{"compound": "amorphous Ta2O5 with 4.7 OH per nm²", "system": "reaction O-H* + HfCl4 → O-HfCl3* + HCl at a full inhibitor layer of bis(dimethylamino)dimethylsilane (bound by SiMe2(NMe2)2 + H* → SiC4H12N* + C2H7N; 3.1 per nm²), less one molecule per cell,, 1.27 nm² cell", "method": "optB88-vdW//r2SCAN+rVV10", "remark": "not checked against measurements; one patch of a glass that a learned potential made; other bonds change too; the slab has a lower form", "transition-state energy (relative to the separated reactants) [eV]": -0.43, "shift of the transition-state energy by the inhibitor (inhibited less uninhibited surface, each at its best site) [eV]": 0.90, "reaction energy (from the separated reactants to the separated products) [eV]": -0.32}
{"compound": "gaseous NiHCp", "method": "ωB97X-D3(BJ)", "dipole moment [D]": 1.99}
{"compound": "α-cristobalite SiO₂(101) with 4.9 single Si-OH groups per nm²", "system": "reaction O-Hf(C5H5)(NMe2)2* + H2O2 → O-Hf(C5H5)(NMe2)(OOH)* + HNMe2 (co-reactant's ligand exchange; following O-H* + HfCp(NMe2)3 → O-Hf(C5H5)(NMe2)2* + HNMe2; the grafted Hf is bonded to one O of the surface), cell cross-section 1.63 nm² parallel to the surface", "method": "transition-state theory on ωB97M-V//r2SCAN+rVV10", "remark": "r2SCAN+rVV10 missed its lab check on barriers; a barrierless path may exist", "log10 of the rate constant of crossing the barrier in s⁻¹ (from the adsorbed state, 400 °C)": 10.2}
{"compound": "gas-phase reaction Hf(CH3)2Cp2 + Si(NH2)4 → Hf(CH3)(NH2)Cp2 + Si(CH3)(NH2)3", "system": "second reactant: a molecular model of an amino group; surface modeled: silicon nitride", "method": "transition-state theory with Eckart tunneling on ωB97M-V//ωB97X-D3(BJ)", "remark": "not checked against measurements; another of the model's groups binds in the highest saddle, which may lie too low", "log10 of the reaction probability per collision (100 °C, high-pressure limit)": -19.9, "log10 of the reaction probability per collision (200 °C, high-pressure limit)": -17.4, "log10 of the reaction probability per collision (300 °C, high-pressure limit)": -15.7, "log10 of the reaction probability per collision (400 °C, high-pressure limit)": -14.5}
{"compound": "CH₂N adsorbed on the Ru(101̄5) surface", "method": "rev-vdW-DF2", "remark": "this method missed its lab check", "formation energy (against CH4(g), NH3(g) and H2(g)) [eV]": 0.38}
{"compound": "InGaZnO₄ (amorphous, low density, 5.24 g/cm³)", "system": "Zn atom (bonded to 4 O; 2.58 Å from the defect) at interstitial H (charge +1; as a hydroxyl; nearest metals Ga at 2.3 Å, Zn at 2.6 Å, In at 2.6 Å, Zn at 3.1 Å and Zn at 3.4 Å)", "method": "HSE06 on r2SCAN geometries", "remark": "such values missed their lab check; a learned potential made the glass", "quadrupole coupling C_Q of ⁶⁷Zn [MHz]": 32.1}
{"compound": "beta-Si₃N₄", "system": "H in an interstitial position next to a substitutional P impurity at the Si site, lowest-energy structure taken separately for each charge", "method": "r2SCAN", "remark": "the pair may not be bound; not checked against measurements", "relaxation volume (charge +2, Fermi level at the valence band top) [Å³]": -0.5, "relaxation volume (charge +2, Fermi level at the conduction band bottom) [Å³]": 4.1, "slope of the formation energy with tensile biaxial strain in the (001) plane (charge +2, Fermi level at the valence band top) [meV/%]": -25, "slope of the formation energy with tensile strain under uniaxial stress along [100] (charge +2, Fermi level at the valence band top, minimum over orientations) [meV/%]": -18, "slope of the formation energy with tensile strain under uniaxial stress along [100] (charge +2, Fermi level at the valence band top, maximum over orientations) [meV/%]": 0}
{"compound": "β-Ga2O3", "space_group": "C2/m", "system": "Mn on Ga's site, in its lowest form at each charge", "method": "DD-r2SCAN", "remark": "the supercell may bias an open shell's anisotropy; not checked against measurements", "slope of the formation energy with tensile biaxial strain in the (001) plane (charge -1, Fermi level at the valence band top) [meV/%]": -142, "slope of the formation energy with tensile strain under uniaxial stress along [100] (charge -1, Fermi level at the valence band top) [meV/%]": -30}
{"compound": "hydroxylated (1̄11) facet of m-HfO₂ bearing 2.3 terminal and 2.3 bridging OH groups plus 2.3 adsorbed H₂O per nm²", "system": "surface O atom (bonded to H and Hf; accepting 2 H bonds from O; 0.3 Å below the surface's top heavy atom; one of 3 alike)", "method": "r2SCAN on r2SCAN+rVV10 geometries", "Bader charge of O (ground state) [e]": -1.31, "Bader charge of O (with the core hole, counting its charge) [e]": -0.80}
{"compound": "Mo(110) with half a monolayer of O adsorbed at three-fold hollows in a (2×1) pattern", "system": "Ti atom (in Cl3Ti; bonded to 3 Cl, and to 2 O of the surface) of the adsorbed product of the step TiCl4 → TiCl3* + Cl*, 0.89 nm⁻² coverage", "method": "PBEsol ΔSCF on r2SCAN+rVV10 geometries", "remark": "its lab check passed, but had no case like this; its calibration, in a metal, may not carry over; the product may have lower forms; less sure for a transition metal in a compound", "core-level Ti 2p3/2 binding energy (from the Fermi level, calibrated to one measured line) [eV]": 455.54}
{"compound": "diamond cubic Si", "space_group": "Fd-3m", "system": "Ga on Si's site next to a vacancy of Si, in the lowest form on its migration path", "method": "PBEsol", "remark": "the same calculation in r2SCAN missed its lab check", "lowest principal value of the elastic dipole (positive if it expands the crystal) (charge 0) [eV]": -13.7, "middle principal value of the elastic dipole (positive if it expands the crystal) (charge 0) [eV]": -8.8, "highest principal value of the elastic dipole (positive if it expands the crystal) (charge 0) [eV]": -2.4}
{"compound": "Al₃Ni intermetallic", "space_group": "#62", "system": "C in an interstitial position", "method": "r2SCAN + defect scattering theory", "remark": "not checked against measurements", "residual resistivity in the dilute limit (averaged over directions) [μΩ cm per at.%]": 36.0, "residual resistivity in the dilute limit (along a) [μΩ cm per at.%]": 41.6, "residual resistivity in the dilute limit (along b) [μΩ cm per at.%]": 28.5, "residual resistivity in the dilute limit (along c) [μΩ cm per at.%]": 37.9}
{"compound": "isolated Sr⁰–Os⁰ atom pair", "system": "lowest-energy state found, ratio of the interatomic potential to the unscreened nuclear repulsion", "method": "scalar-relativistic r2SCAN", "remark": "not checked against measurements; lacks spin-orbit coupling, which matters here", "screening function (1.1 Å apart)": 0.00369, "screening function (1.2 Å apart)": 0.00250, "screening function (1.3 Å apart)": 0.00167, "screening function (1.4 Å apart)": 0.00110, "screening function (1.5 Å apart)": 0.000697, "screening function (1.6 Å apart)": 0.000425}
{"compound": "AlN", "space_group": "P63mc", "system": "ordered alloy with Cd on 1 of 8 Al sites, wurtzite structure, neutral Al7CdN8 cell of symmetry P3m1, in shear on (10-10) along [-12-10], other stresses relaxed", "method": "r2SCAN", "strain normal to the plane (at 21% shear strain) [%]": 2.7, "strain normal to the plane (at 24.5% shear strain) [%]": 3.2, "strain normal to the plane (at 26.2% shear strain) [%]": 3.4, "strain normal to the plane (at 28% shear strain) [%]": 3.5}
{"compound": "molybdenum silicide (Mo₅Si₃)", "space_group": "#140", "system": "(101) face, outer planes as cut: Mo/Mo/Si/Mo at depths of 0.0/0.7/1.1/1.3 Å, axes: 9.7 × 9.7 × 4.9 Å", "method": "optB88-vdW//rev-vdW-DF2", "remark": "not checked against measurements", "work function [eV]": 4.5}
{"compound": "vacant Si site near the boundary between HfO₂ and a Si(001) substrate", "system": "4.6 Å into the Si from interface 1, the upper (001) face of Si against HfO2, at a site bonded to 4 Si, Fermi level at the VBM of Si, against Si", "method": "r2SCAN", "remark": "one site in one model; the defect moves or rebonds away from this site; not converged with the cell's size; not checked against measurements", "formation energy (charge -1) [eV]": 3.00}
{"compound": "aqueous reaction HOOCCOOH + Ti(OH)3(NHTi(OH)3) → Ti(OH)3(OC(O)(C(O)(OH))) + Ti(OH)3(NH2)", "system": "1 mol dm⁻³ in pure water, undissociated forms, no explicit solvent", "method": "ωB97M-V/SMD//B3LYP-D4", "remark": "checked against only a few measurements", "Gibbs energy of reaction at 25 °C [kJ/mol]": -78.4, "electronic energy of reaction [kJ/mol]": -69.7}
{"compound": "alpha-quartz GeO₂", "space_group": "#152", "system": "substitutional N impurity at the O site", "method": "HSE06", "remark": "this charge state isn't settled", "distance from the N atom to its nearest neighbour, O (charge +5) [Å]": 1.06, "displacement of the N atom from the lattice site (charge +5) [Å]": 0.84, "distance from the N atom to its nearest neighbour, O (charge +4) [Å]": 1.14, "displacement of the N atom from the lattice site (charge +4) [Å]": 0.84, "distance from the N atom to its nearest neighbour, Ge (charge 0) [Å]": 1.83, "displacement of the N atom from the lattice site (charge 0) [Å]": 0.16}
{"compound": "non-crystalline Al₂O₃ with 7.2 F atoms per square nanometre", "system": "reaction Al* + 3 F* + 2 CH4(g) → Al vacancy + AlF(CH3)2(g) + 2 HF(g) at a top Al atom (originally bonded to 2 O and 2 F), simulation cell with a 1.11 nm² cross-section parallel to the surface", "method": "rev-vdW-DF2//r2SCAN+rVV10", "remark": "r2SCAN+rVV10 missed its lab check on which materials etch; one patch of a glass that a learned potential made; the surface is metastable, as it has a lower form", "overall reaction energy per atom removed [eV]": 6.39}
{"compound": "bixbyite In₂O₃", "space_group": "#206", "system": "substitutional N impurity at the O site, charge +3, spin 1, about C1 symmetry, nucleus: O with 4 In at 2.06 to 2.30 Å, 3.22 Å from the atom with the most spin", "method": "r2SCAN on HSE06 geometries", "remark": "in a test radical the isotropic part was over 25% off the all-electron value", "isotropic ¹⁷O hyperfine coupling a [MHz]": -2.48, "axial ¹⁷O hyperfine coupling b (A∥ = a + 2b) [MHz]": -2.27}
{"compound": "Mo((CH3)3CN)2(N(CH3)2)2 adsorbed on Si-terminated Mo3Si(110)", "method": "optB88-vdW//rev-vdW-DF2", "remark": "the same calculation in rev-vdW-DF2 missed its lab check on binding energies", "harmonic free energy of adsorption at 10 Pa (200 °C) [eV]": -1.18, "harmonic free energy of adsorption at 10 Pa (300 °C) [eV]": -0.77, "harmonic free energy of adsorption at 10 Pa (400 °C) [eV]": -0.37}
{"compound": "Mg-for-Al substitution at the (101̄0) 180° domain wall of wurtzite-structure AlN", "system": "zigzag inversion domain boundary (IDB*), charge state q = -1, one defect per 93 Å² of wall, planar wall motion", "method": "HSE06 on r2SCAN+rVV10 geometries", "remark": "not checked against measurements", "barrier for the same area of wall without the defect [eV]": 3.071}
{"compound": "4-atom copper nucleus on the clean NiAl(110) surface", "system": "no reaction with the surface", "method": "r2SCAN+rVV10", "remark": "this method missed its lab check", "energy of the heaped or upright form less the flat-lying form [eV]": 0.64}
{"compound": "gaseous MgF(OH)", "system": "name: fluoro(hydroxo)magnesium", "method": "r2SCAN-D4//ωB97X-D3(BJ)", "remark": "not checked against measurements", "vertical ionization energy [eV]": 10.86, "adiabatic ionization energy [eV]": 10.66, "vertical electron affinity [eV]": 0.24, "adiabatic electron affinity [eV]": 0.62, "anion vertical detachment energy [eV]": 1.17}